Calculated properties

Q: What does r2SCAN give for tetragonal Co<sub>2</sub>CrV (P4/mmm)?
A: The orbital-resolved DOS at E<sub>F</sub> for V 3d (eV⁻¹ per V atom) is 1.15, the orbital-resolved DOS at E<sub>F</sub> for Cr 3d (eV⁻¹ per Cr atom) is 0.65 and the orbital-resolved DOS at E<sub>F</sub> for Co 3d (eV⁻¹ per Co atom) is 0.24.

Q: What does r2SCAN give for rhombohedral PuKN<sub>2</sub> (R-3m)?
A: The orbital-resolved DOS at E<sub>F</sub> for Pu 6d (eV⁻¹ per Pu atom) is 0.067, the orbital-resolved DOS at E<sub>F</sub> for Pu 5f (eV⁻¹ per Pu atom) is 1.03 and the orbital-resolved DOS at E<sub>F</sub> for N 2p (eV⁻¹ per N atom) is 0.13.

Task: estimate the r2SCAN result for Ti2NiRu (P4/mmm).
Answer: orbital-resolved DOS at E<sub>F</sub> for Ti 3d (eV⁻¹ per Ti atom) 0.67, orbital-resolved DOS at E<sub>F</sub> for Ni 3d (eV⁻¹ per Ni atom) 0.37 and orbital-resolved DOS at E<sub>F</sub> for Ru 4d (eV⁻¹ per Ru atom) 0.19

Q: What does r2SCAN give for trigonal Ga<sub>2</sub>ZnPt<sub>2</sub>La (P-3m1)?
A: The orbital-resolved DOS at E<sub>F</sub> for La 5d (eV⁻¹ per La atom) is 0.79, the orbital-resolved DOS at E<sub>F</sub> for La 4f (eV⁻¹ per La atom) is 0.087, the orbital-resolved DOS at E<sub>F</sub> for Pt 5d (eV⁻¹ per Pt atom) is 0.27, the orbital-resolved DOS at E<sub>F</sub> for Zn 3d (eV⁻¹ per Zn atom) is 0.011, the orbital-resolved DOS at E<sub>F</sub> for Ga 4s (eV⁻¹ per Ga atom) is 0.050 and the orbital-resolved DOS at E<sub>F</sub> for Ga 4p (eV⁻¹ per Ga atom) is 0.56.

Task: estimate the r2SCAN result for Ti4Zn5Ga (C2/m).
Answer: orbital-resolved DOS at E<sub>F</sub> for Ti 3d (eV⁻¹ per Ti atom) 0.78, orbital-resolved DOS at E<sub>F</sub> for Zn 3d (eV⁻¹ per Zn atom) 0.011, orbital-resolved DOS at E<sub>F</sub> for Ga 4s (eV⁻¹ per Ga atom) 0.009 and orbital-resolved DOS at E<sub>F</sub> for Ga 4p (eV⁻¹ per Ga atom) 0.19

Q: What does r2SCAN+rVV10 give for TiSe5 (Cmcm)?
A: The orbital-resolved DOS at E<sub>F</sub> for Ti 3d (eV⁻¹ per Ti atom) is 0.017 and the orbital-resolved DOS at E<sub>F</sub> for Se 4p (eV⁻¹ per Se atom) is 0.005.

Q: What does r2SCAN+rVV10 give for Sr4YS5 (I4/m)?
A: The orbital-resolved DOS at E<sub>F</sub> for Sr 4d (eV⁻¹ per Sr atom) is 0.32, the orbital-resolved DOS at E<sub>F</sub> for Y 4d (eV⁻¹ per Y atom) is 0.88 and the orbital-resolved DOS at E<sub>F</sub> for S 3p (eV⁻¹ per S atom) is 0.034.

Q: What does r2SCAN give for orthorhombic Ag<sub>3</sub>Pd<sub>2</sub>Sr<sub>3</sub> (Cmcm)?
A: The orbital-resolved DOS at E<sub>F</sub> for Sr 4d (eV⁻¹ per Sr atom) is 0.41, the orbital-resolved DOS at E<sub>F</sub> for Pd 4d (eV⁻¹ per Pd atom) is 0.13 and the orbital-resolved DOS at E<sub>F</sub> for Ag 4d (eV⁻¹ per Ag atom) is 0.028.

Task: estimate the r2SCAN result for rhombohedral Pd<sub>2</sub>NiGe<sub>4</sub> (R-3m).
Answer: orbital-resolved DOS at E<sub>F</sub> for Ni 3d (eV⁻¹ per Ni atom) 0.42, orbital-resolved DOS at E<sub>F</sub> for Pd 4d (eV⁻¹ per Pd atom) 0.22, orbital-resolved DOS at E<sub>F</sub> for Ge 4s (eV⁻¹ per Ge atom) 0.061 and orbital-resolved DOS at E<sub>F</sub> for Ge 4p (eV⁻¹ per Ge atom) 0.31

Q: What does r2SCAN give for orthorhombic Sn<sub>2</sub>AlGa<sub>2</sub>RhSc<sub>3</sub> (Amm2)?
A: The orbital-resolved DOS at E<sub>F</sub> for Sc 3d (eV⁻¹ per Sc atom) is 0.55, the orbital-resolved DOS at E<sub>F</sub> for Rh 4d (eV⁻¹ per Rh atom) is 0.21, the orbital-resolved DOS at E<sub>F</sub> for Ga 4s (eV⁻¹ per Ga atom) is 0.021, the orbital-resolved DOS at E<sub>F</sub> for Ga 4p (eV⁻¹ per Ga atom) is 0.13, the orbital-resolved DOS at E<sub>F</sub> for Al 3p (eV⁻¹ per Al atom) is 0.11 and the orbital-resolved DOS at E<sub>F</sub> for Sn 5s (eV⁻¹ per Sn atom) is 0.009.

Task: estimate the r2SCAN result for rhombohedral RhPtO<sub>2</sub> (R-3m).
Answer: orbital-resolved DOS at E<sub>F</sub> for Pt 5d (eV⁻¹ per Pt atom) 0.26, orbital-resolved DOS at E<sub>F</sub> for Rh 4d (eV⁻¹ per Rh atom) 0.012 and orbital-resolved DOS at E<sub>F</sub> for O 2p (eV⁻¹ per O atom) 0.009

Task: estimate the r2SCAN result for SrLaIr2Ga2 (P-3m1).
Answer: orbital-resolved DOS at E<sub>F</sub> for Sr 4d (eV⁻¹ per Sr atom) 0.39, orbital-resolved DOS at E<sub>F</sub> for La 5d (eV⁻¹ per La atom) 0.63, orbital-resolved DOS at E<sub>F</sub> for La 4f (eV⁻¹ per La atom) 0.068, orbital-resolved DOS at E<sub>F</sub> for Ir 5d (eV⁻¹ per Ir atom) 0.41, orbital-resolved DOS at E<sub>F</sub> for Ga 4s (eV⁻¹ per Ga atom) 0.047 and orbital-resolved DOS at E<sub>F</sub> for Ga 4p (eV⁻¹ per Ga atom) 0.65